Computed values

With DFT-PBEsol, we obtain for Sr3Cu2Zn2Sb4 in P-3m1 a formation energy from the elements of -0.60 eV per atom.

With DFT-PBEsol, we obtain for AlBiO₃ in C2/m, No. 12 (ε_biax = +2% in the (001) plane, all other strains zero) (remark: doubtful) a hole effective mass (harmonic mean over directions) of 2.486 m₀.

With HSE06+D3(BJ), we obtain for Pt3ZrTeSe7 in P3m1 (+1.5% uniaxial strain along [11-20]) a density of electronic states g(E) within roughly 0.4 eV on either side of the Fermi level of 0.149 states/eV per atom.

With LMBJ, we obtain for TaNbN2 in Pc (remark: doubtful) a hole effective mass (harmonic mean over directions) of 0.857 m₀.

Calculations on Au₃Li₇ in C2/m, No. 12 with DFT-HSE06 yield a calculated E_gap of 0.00 eV.

With r²SCAN+rVV10, we obtain for VPt2S6 in R-3 (spins alternating (10-10) planes) (remark: doubtful: the cells may differ in a second way, such as a distortion that only some of them made, so their differences needn't come from the stated change) a ΔE with respect to the FM-initialized state of -46.39 meV per V atom.

Calculations on Ba₃TaS₆ in C2/m, No. 12 with DFT-PBEsol yield a volume of 27.3 Å3/atom.

With PET-MAD-S 1.6 (machine-learned potential), we obtain for Ca4HgPb2 in R-3m a C44 of 22.70 GPa, a VRH Poisson's ratio of 0.206, a longitudinal sound velocity vl (polycrystalline) of 3.289 km s⁻¹, a polycrystalline transverse sound velocity of 2.002 km s⁻¹ and a Debye temperature (elastic) of 207.3 K.

With mBEEF, we obtain for SrY₂H₈ in P4/mmm, No. 123 a formation energy from the elements of -0.50 eV per atom.

With DFT-PBEsol, we obtain for Ag₃NbSe₃Te in R3m, No. 160 a hole effective mass (harmonic mean over directions) of 0.531 m₀, a Voigt–Reuss–Hill shear modulus of 12.47 GPa, a modulus of elasticity (Hill average) of 32.17 GPa, a C11 of 44.10 GPa and a C12 of 17.02 GPa.

Calculations on Ti₂NbWC₃ in Cm, No. 8 with MVS (remark: doubtful: the average over energy may be far from the value at the Fermi level itself, and can even change the other way) yield a density of electronic states g(E) within roughly 0.2 eV on either side of the Fermi level of 0.385 states/eV per atom.

Calculations on SrTeWO₆ in P3, No. 143 with MS2 (remark: doubtful) yield a hole effective mass (harmonic mean over directions) of 5.158 m₀.

With DFT-PBEsol, we obtain for Ti₅Ag₃ in P4/mmm, No. 123 (remark: without LO-TO splitting) a highest phonon wavenumber at q = 0 (without LO–TO splitting) of 296 1/cm.

With DFT (LDA), we obtain for Bi₃Te₂S₂ in C2/m, No. 12 (remark: doubtful: it includes the strain energy of another functional's geometry) a formation energy from the elements of -0.21 eV per atom.

Calculations on Ti₃Te₄ in R3̄, No. 148 with HISS yield a volume of 27.9 Å3/atom.

With r²SCAN+rVV10, we obtain for V₄SeTe₇ in P3m1, No. 156 a ρ_calc of 6.373 g/cm3, a mean nearest-neighbour (NN) spacing of 2.677 Å, an a-axis lattice constant of 3.583 Å, a cell length c of 27.55 Å and a mean distance between the vanadium site and the 6 closest atoms of 2.686 Å.